{"formula": "TiPtZn", "sg": "P-62m", "xc": "r2SCAN meta-GGA", "ε″ (interband, 3 eV)": 15, "ε″ (interband, 5 eV)": 12}
{"formula": "Ba3Pd2Ga2", "sg": "Immm", "xc": "r2SCAN meta-GGA", "ε″ (interband, 3 eV)": 6.9, "ε″ (interband, 5 eV)": 4.1}
{"formula": "TlCuZrTeS2", "sg": "Cmcm", "xc": "r2SCAN+rVV10", "ε″ (interband, 3 eV)": 7.1, "ε″ (interband, 5 eV)": 8.1}
{"formula": "ErRu₂Si₂", "sg": "I4/mmm", "xc": "r2SCAN meta-GGA", "ε″ (interband, 3 eV)": 10, "ε″ (interband, 5 eV)": 8.7}